Simulation summary

Formula & Space group & Functional & Result \\
\hline
Ta$_9$W & P2$_1$/m, monoclinic & r²SCAN & states at the Fermi level per eV per atom of its element (Ta 5d) 0.95; states at the Fermi level per eV per atom of its element (W 5d) 0.64 \\
CdHg$_2$O$_6$Se & P$\bar{1}$, triclinic & r²SCAN & shear modulus 17.8 GPa; Young's modulus 48.8 GPa; Poisson ratio 0.37; density 7.35 g/cm³; hydrostatic bulk modulus 55.9 GPa; universal anisotropy index 2.3 \\